## Mg2CdO3 (space group P-3m1, no. 164), (10-10) plane strained biaxially by -1.6%
mBEEF results
calculated direct band gap: 2.971 eV

## Ba2Sc2O5 (space group C2/m)
DFT-PBEsol results
softest optical mode frequency at q = 0 (negative if unstable): 84.18 cm-1